First-principles data

DFT-r2SCAN run on Ba2TiOF6 (Cc) finished: elastic constant (C11) = 99.9 GPa, elastic constant (C12) = 42.2 GPa, elastic constant (C13) = 39.4 GPa, elastic constant (C22) = 94.9 GPa, elastic constant (C23) = 50.2 GPa, elastic constant (C33) = 111 GPa
DFT-r2SCAN run on V4Co5As5 (I-4) finished: elastic constant (C16) = -9.7 GPa